We ran PBEsol on the (100) face of ordered TiSe0.5S0.5 (space group Imm2, no. 44) (8.2 Å thick film) and found that its surface energy is 1.66 J m⁻². When the (010) face of Ni2AlAs (space group Pmc2_1, no. 26) (5.7 Å thick film) is calculated with MACE-MPA-0 (machine-learned potential), the surface energy is 0.76 J m⁻². We ran PBE on the (10-10) surface of MgCaO2 (space group R-3m) (3.7 Å film) (remark: doubtful: it includes the strain energy of another functional's geometry) and found that its surface energy is 1.50 J m⁻². When the (10-10) face of gallium mononitride (11.0 Å thick film) is calculated with optB86b-vdW (remark: doubtful: it includes the strain energy of another functional's geometry), the surface energy is 1.94 J m⁻². We ran r2SCAN on the (100) face of WIrO4 (space group Cmmm, no. 65) (9.8 Å thick film) (remark: doubtful: it includes the strain energy of another functional's geometry) and found that its surface energy is 2.04 J m⁻². We ran PET-OMat-S (machine-learned potential) on the (10-10) surface of wurtzite InP (space group P63mc) (14.3 Å film) and found that its surface energy is 0.51 J m⁻². Measurements on InP (F-43m) find a surface energy of 0.86 J/m² (single crystal, (110) face, indentation bend fracture). When the (001) face of zirconium orthogermanate (space group I4_1/a, no. 88) (7.9 Å thick film) is calculated with rigid-ion Morse (force field), the surface energy is 1.45 J m⁻². We ran PET-MAD-S 1.6 (machine-learned potential) on the (11-20) face of AgCuAl3 (space group P3m1, no. 156) (6.3 Å thick film) and found that its surface energy is 1.02 J m⁻².